formula; case; functional; remark; result
reaction H2O2 + Ge(GeH3)4 → H2O + Ge(GeH3)3(OGeH3) in aqueous solution; 1 M undissociated species in pure water, implicit solvent only; r2SCAN-D4/SMD//B3LYP-D4; checked against only a few measurements; change in Gibbs energy on reaction at 25 °C -323.1 kJ/mol
reaction HF + SiF3(NHSiH3) → SiF4 + SiH3(NH2) in aqueous solution; 1 M undissociated species in pure water, implicit solvent only; PBE0-D3(BJ)/SMD//B3LYP-D4; "checked against only a few measurements; the continuum hydrates HF too weakly"; change in Gibbs energy on reaction at 25 °C -39.2 kJ/mol
aqueous-phase reaction between H2O and P(O)(OH)2(OB(OH)2) producing H3PO4 and B(OH)3; 1 M undissociated species in pure water, implicit solvent only; r2SCAN-D4/SMD//B3LYP-D4; checked against only a few measurements; change in Gibbs energy on reaction at 25 °C -18.6 kJ/mol
aqueous-phase reaction of H3PO4 with SiH(SiH3)3 to form P(O)(OH)2(OSiH(SiH3)2) and SiH4; 1 M undissociated species in pure water, implicit solvent only; LC-ωPBE-D3(BJ)/SMD//B3LYP-D4; checked against only a few measurements; change in Gibbs energy on reaction at 25 °C -47.7 kJ/mol
reaction H2O + SiH2Cl(SiH3) → HCl + SiH2(OH)(SiH3) in aqueous solution; 1 M undissociated species in pure water, implicit solvent only; PBE0-D3(BJ)/SMD//B3LYP-D4; checked against only a few measurements; change in Gibbs energy on reaction at 25 °C 16.6 kJ/mol
aqueous-phase reaction between H2O and Si(OH)3(OGa(OH)2(H2O)) producing Si(OH)4 and Ga(OH)3(H2O); 1 M undissociated species in pure water, implicit solvent only; ωB97M-V/C-PCM//B3LYP-D4; checked against only a few measurements; change in Gibbs energy on reaction at 25 °C 16.5 kJ/mol
aqueous reaction HOOCCOOH + Zn(OH)(OSn(OH)3)(H2O)2 → Zn(OH)(OC(O)(C(O)(OH)))(H2O)2 + Sn(OH)4; 1 M undissociated species in pure water, implicit solvent only; ωB97M-V/C-PCM//B3LYP-D4; checked against only a few measurements; change in Gibbs energy on reaction at 25 °C -48.1 kJ/mol
the aqueous reaction H2O + SiH3(OSiH3) → SiH3(OH) + SiH3(OH); undissociated molecules at 1 mol/L in pure water, no explicit solvent; DLPNO-CCSD(T)/CBS//B3LYP-D4 plus ωB97M-V/SMD solvation; checked against only a few measurements; change in Gibbs energy on reaction at 25 °C 8.7 kJ/mol
the aqueous reaction HCl + GeH2(OH)(SiH3) → H2O + GeH2Cl(SiH3); undissociated molecules at 1 mol/L in pure water, no explicit solvent; ωB97M-V/C-PCM//B3LYP-D4; checked against only a few measurements; change in Gibbs energy on reaction at 25 °C -48.6 kJ/mol
the aqueous reaction H2O + Si(OH)3(OSiF(OSi(OH)3)2) → Si(OH)4 + Si(OH)3(OSiF(OH)(OSi(OH)3)); undissociated molecules at 1 mol/L in pure water, no explicit solvent; PBE0-D3(BJ)/SMD//B3LYP-D4; checked against only a few measurements; change in Gibbs energy on reaction at 25 °C 12.2 kJ/mol
aqueous-phase reaction between HF and Zr(OH)3(OZr(OH)3) producing ZrF(OH)3 and Zr(OH)4; 1 M undissociated species in pure water, implicit solvent only; DLPNO-CCSD(T)/CBS//B3LYP-D4 plus ωB97M-V/SMD solvation; "checked against only a few measurements; the continuum hydrates HF too weakly"; change in Gibbs energy on reaction at 25 °C -39.8 kJ/mol
aqueous-phase reaction of CH3COOH with SiF(NH2)2(NHSiH3) to form SiF(NH2)2(OC(O)(CH3)) and SiH3(NH2); 1 M undissociated species in pure water, implicit solvent only; DLPNO-CCSD(T)/CBS//B3LYP-D4 plus ωB97M-V/SMD solvation; checked against only a few measurements; change in Gibbs energy on reaction at 25 °C -17.0 kJ/mol
aqueous-phase reaction between HCl and Sn(OH)3(NHSn(OH)3) producing Sn(OH)3(NH2) and SnCl(OH)3; 1 M undissociated species in pure water, implicit solvent only; ωB97M-V/C-PCM//B3LYP-D4; checked against only a few measurements; change in Gibbs energy on reaction at 25 °C -68.9 kJ/mol
reaction HF + GeF(OH)2(SiH3) → GeF2(OH)2 + SiH4 in aqueous solution; 1 M undissociated species in pure water, implicit solvent only; PBE0-D3(BJ)/SMD//B3LYP-D4; "checked against only a few measurements; the continuum hydrates HF too weakly"; change in Gibbs energy on reaction at 25 °C -22.2 kJ/mol
reaction CH3C(O)OOH + Ge(OH)(GeH3)2(SiH3) → CH3COOH + Ge(OH)(GeH3)(SiH3)(OGeH3) in aqueous solution; 1 M undissociated species in pure water, implicit solvent only; ωB97M-V/SMD//B3LYP-D4; checked against only a few measurements; "change in Gibbs energy on reaction at 25 °C -365.5 kJ/mol; ΔE_elec of reaction -371.2 kJ/mol"
aqueous transformation of the reactants H2O and Zn(OH)(OIn(OH)2(H2O))(H2O)2 into the products In(OH)3(H2O) and Zn(OH)2(H2O)2; 1 M undissociated species in pure water, implicit solvent only; ωB97M-V/C-PCM//B3LYP-D4; checked against only a few measurements; change in Gibbs energy on reaction at 25 °C 79.0 kJ/mol
reaction H2O2 + GeH3(OH) → H2O + GeH3(OOH) in aqueous solution; 1 M undissociated species in pure water, implicit solvent only; PBE0-D3(BJ)/SMD//B3LYP-D4; checked against only a few measurements; change in Gibbs energy on reaction at 25 °C 8.1 kJ/mol
the aqueous reaction HF + Ge(OH)2(GeH3)2 → GeH4 + GeF(OH)2(GeH3); undissociated molecules at 1 mol/L in pure water, no explicit solvent; r2SCAN-D4/SMD//B3LYP-D4; "checked against only a few measurements; the continuum hydrates HF too weakly"; change in Gibbs energy on reaction at 25 °C -58.6 kJ/mol
the aqueous reaction HCl + Nb(O)(OH)2(NHNb(O)(OH)2) → Nb(O)(OH)2(NH2) + Nb(O)Cl(OH)2; undissociated molecules at 1 mol/L in pure water, no explicit solvent; PBE0-D3(BJ)/SMD//B3LYP-D4; checked against only a few measurements; change in Gibbs energy on reaction at 25 °C -86.2 kJ/mol
transformation of Si(NH2)2(NHSiH3)2 plus H3PO4 into NH3 plus Si(NH2)(NHSiH3)2(OP(O)(OH)2) under aqueous conditions; 1 M undissociated species in pure water, implicit solvent only; r2SCAN-D4/SMD//B3LYP-D4; checked against only a few measurements; change in Gibbs energy on reaction at 25 °C -75.0 kJ/mol
reaction H2O2 + Zr(OH)3(NHZrF3) → ZrF3(OOH) + Zr(OH)3(NH2) in aqueous solution; 1 M undissociated species in pure water, implicit solvent only; r2SCAN-D4/SMD//B3LYP-D4; checked against only a few measurements; change in Gibbs energy on reaction at 25 °C -74.8 kJ/mol
aqueous-phase reaction HF + Si(CH3)3(OSi(OH)3) → SiF(CH3)3 + Si(OH)4; 1 M undissociated species in pure water, implicit solvent only; ωB97M-V/SMD//B3LYP-D4; "checked against only a few measurements; the continuum hydrates HF too weakly"; "change in Gibbs energy on reaction at 25 °C -38.7 kJ/mol; ΔE_elec of reaction -29.1 kJ/mol"
reaction S(O)2(OH)(OOH) + Si(OH)2(SiH3)2 → H2SO4 + Si(OH)2(SiH3)(OSiH3) in aqueous solution; 1 M undissociated species in pure water, implicit solvent only; PBE0-D3(BJ)/SMD//B3LYP-D4; checked against only a few measurements; change in Gibbs energy on reaction at 25 °C -541.2 kJ/mol
reaction NH2OH + GeH2(GeH3)2 → GeH2(GeH3)(ONH2) + GeH4 in aqueous solution; 1 M undissociated species in pure water, implicit solvent only; r2SCAN-D4/SMD//B3LYP-D4; checked against only a few measurements; change in Gibbs energy on reaction at 25 °C 15.8 kJ/mol
aqueous-phase reaction of H3PO4 with SiF2(OH)(OSiF3) to form SiF3(OP(O)(OH)2) and SiF2(OH)2; 1 M undissociated species in pure water, implicit solvent only; DLPNO-CCSD(T)/CBS//B3LYP-D4 plus ωB97M-V/SMD solvation; checked against only a few measurements; change in Gibbs energy on reaction at 25 °C 15.2 kJ/mol
reaction HF + Si(NH2)3(CH2SiH3) → SiH3(CH3) + SiF(NH2)3 in aqueous solution; 1 M undissociated species in pure water, implicit solvent only; ωB97M-V/SMD//B3LYP-D4; "checked against only a few measurements; the continuum hydrates HF too weakly"; "change in Gibbs energy on reaction at 25 °C -148.0 kJ/mol; ΔE_elec of reaction -137.7 kJ/mol"
reaction NH2OH + Si(NH2)(NHSiH3)3 → NH3 + Si(ONH2)(NHSiH3)3 in aqueous solution; 1 M undissociated species in pure water, implicit solvent only; DLPNO-CCSD(T)/CBS//B3LYP-D4 plus ωB97M-V/SMD solvation; checked against only a few measurements; change in Gibbs energy on reaction at 25 °C -40.2 kJ/mol
aqueous-phase reaction between HF and Zr(OH)3(OZrF(OH)2) producing ZrF2(OH)2 and Zr(OH)4; 1 M undissociated species in pure water, implicit solvent only; DLPNO-CCSD(T)/CBS//B3LYP-D4 plus ωB97M-V/SMD solvation; "checked against only a few measurements; the continuum hydrates HF too weakly"; change in Gibbs energy on reaction at 25 °C -36.4 kJ/mol
reaction H2O + GeHF(GeH3)2 → H2 + GeF(OH)(GeH3)2 in aqueous solution; 1 M undissociated species in pure water, implicit solvent only; PBE0-D3(BJ)/SMD//B3LYP-D4; checked against only a few measurements; change in Gibbs energy on reaction at 25 °C -12.3 kJ/mol
reaction H2O + Si(OH)2(NHSiH3)2 → SiH3(NH2) + Si(OH)3(NHSiH3) in aqueous solution; 1 M undissociated species in pure water, implicit solvent only; ωB97M-V/C-PCM//B3LYP-D4; checked against only a few measurements; change in Gibbs energy on reaction at 25 °C -40.0 kJ/mol
formation of Ti(OH)3(OP(O)(OH)2) and Ti(OH)4 from Ti(OH)3(OTi(OH)3) and H3PO4 in water; 1 M undissociated species in pure water, implicit solvent only; ωB97M-V/C-PCM//B3LYP-D4; checked against only a few measurements; change in Gibbs energy on reaction at 25 °C 4.9 kJ/mol
aqueous-phase reaction between HF and Si(OH)3(OSiF2(OH)) producing SiF2(OH)2 and SiF(OH)3; 1 M undissociated species in pure water, implicit solvent only; ωB97M-V/C-PCM//B3LYP-D4; checked against only a few measurements; change in Gibbs energy on reaction at 25 °C -33.4 kJ/mol